r2SCAN run on NdMnGeH (P4/nmm) finished: R at λ = 450 nm = 48 %, R at λ = 550 nm = 49 %, R at λ = 633 nm = 46 %, R at λ = 650 nm = 46 %
r2SCAN run on Pd5Ag2Zn (I4/mmm) finished: R at λ = 450 nm = 56 %, R at λ = 550 nm = 63 %, R at λ = 633 nm = 64 %, R at λ = 650 nm = 65 %
r2SCAN run on ZnSiP (C2/m) finished: R at λ = 450 nm = 41 %, R at λ = 550 nm = 36 %, R at λ = 633 nm = 35 %, R at λ = 650 nm = 35 %
r2SCAN run on Y2RhIrSi4 (Amm2) finished: R at λ = 450 nm = 42 %, R at λ = 550 nm = 50 %, R at λ = 633 nm = 53 %, R at λ = 650 nm = 53 %
r2SCAN run on Ca2YAu (P4mm) finished: R at λ = 450 nm = 55 %, R at λ = 550 nm = 61 %, R at λ = 633 nm = 70 %, R at λ = 650 nm = 71 %
r2SCAN+rVV10 run on Sr2AuP2 (C2/m) finished: R at λ = 450 nm = 37 %, R at λ = 550 nm = 37 %, R at λ = 633 nm = 35 %, R at λ = 650 nm = 35 %
r2SCAN run on Hf2Mn3Ni (R-3m) finished: R at λ = 450 nm = 53 %, R at λ = 550 nm = 58 %, R at λ = 633 nm = 58 %, R at λ = 650 nm = 58 %
r2SCAN run on SrCa2LaPt (P4/mmm) finished: R at λ = 450 nm = 48 %, R at λ = 550 nm = 54 %, R at λ = 633 nm = 58 %, R at λ = 650 nm = 60 %
r2SCAN run on Sr2PtSn6 (P-3m1) finished: R at λ = 450 nm = 62 %, R at λ = 550 nm = 61 %, R at λ = 633 nm = 60 %, R at λ = 650 nm = 60 %
r2SCAN run on ScAg3 (Pm-3n) finished: R at λ = 450 nm = 44 %, R at λ = 550 nm = 64 %, R at λ = 633 nm = 67 %, R at λ = 650 nm = 67 %
r2SCAN run on FeRh6Cu (P4/mmm) finished: R at λ = 450 nm = 73 %, R at λ = 550 nm = 77 %, R at λ = 633 nm = 78 %, R at λ = 650 nm = 77 %
r2SCAN run on ScZr2Ru (P4mm) finished: R at λ = 450 nm = 51 %, R at λ = 550 nm = 47 %, R at λ = 633 nm = 54 %, R at λ = 650 nm = 55 %
r2SCAN run on hexagonal Y3Ge5 (P-62c) finished: R at λ = 450 nm = 52 %, R at λ = 550 nm = 59 %, R at λ = 633 nm = 56 %, R at λ = 650 nm = 56 %
r2SCAN run on Cu2SnSiAs4 (I-4) finished: R at λ = 450 nm = 31 %, R at λ = 550 nm = 26 %, R at λ = 633 nm = 30 %, R at λ = 650 nm = 30 %
r2SCAN run on Ba2Pd3AgGa4 (P-4m2) finished: R at λ = 450 nm = 55 %, R at λ = 550 nm = 72 %, R at λ = 633 nm = 68 %, R at λ = 650 nm = 68 %
r2SCAN run on YAu8Ga2 (C2/m) finished: R at λ = 450 nm = 62 %, R at λ = 550 nm = 66 %, R at λ = 633 nm = 69 %, R at λ = 650 nm = 69 %
r2SCAN run on Sc6Pd5Pt (Immm) finished: R at λ = 450 nm = 20 %, R at λ = 550 nm = 41 %, R at λ = 633 nm = 60 %, R at λ = 650 nm = 63 %
r2SCAN run on Pd7InAs2 (I4/mmm) finished: R at λ = 450 nm = 53 %, R at λ = 550 nm = 59 %, R at λ = 633 nm = 63 %, R at λ = 650 nm = 64 %
r2SCAN run on SrMg2Ag3 (P6/mmm) finished: R at λ = 450 nm = 64 %, R at λ = 550 nm = 85 %, R at λ = 633 nm = 88 %, R at λ = 650 nm = 88 %
r2SCAN run on MgZrInAl (Pmmm) finished: R at λ = 450 nm = 51 %, R at λ = 550 nm = 54 %, R at λ = 633 nm = 53 %, R at λ = 650 nm = 52 %
r2SCAN run on HfZrInC (P-3m1) finished: R at λ = 450 nm = 47 %, R at λ = 550 nm = 50 %, R at λ = 633 nm = 49 %, R at λ = 650 nm = 50 %
r2SCAN run on La2PtAu (Amm2) finished: R at λ = 450 nm = 38 %, R at λ = 550 nm = 42 %, R at λ = 633 nm = 54 %, R at λ = 650 nm = 55 %
r2SCAN run on ordered ScTe0.75Se0.25 (Cmmm) finished: R at λ = 450 nm = 22 %, R at λ = 550 nm = 22 %, R at λ = 633 nm = 34 %, R at λ = 650 nm = 38 %
r2SCAN run on Ba2Au3Ga4Sn (P-4m2) finished: R at λ = 450 nm = 51 %, R at λ = 550 nm = 57 %, R at λ = 633 nm = 59 %, R at λ = 650 nm = 59 %